First-principles data

bare (111) face of copper, reaction Cu(hfac)2 → Cu(hfac)* + hfac* (Cu(hfac)2 = bis(hexafluoroacetylacetonato)copper) at a full inhibitor layer of aniline (bound by aniline → C6H6N* + ½ H2; 5.4 per nm²), less one molecule per cell,, supercell area 1.48 nm², p_gas = 10 Pa; transition-state theory on rev-vdW-DF2//r2SCAN+rVV10 (remark: not checked against measurements; a lower path may exist; crowded by its periodic images; from a constrained structure, not a true saddle; other bonds change too; the final products' energy is unknown; with estimated vibrations); log10 of the net rate per site in s⁻¹, ignoring competing reactions (150 °C) -55.2; log10 of the net rate per site in s⁻¹, ignoring competing reactions (250 °C) -44.9; log10 of the net rate per site in s⁻¹, ignoring competing reactions (350 °C) -37.8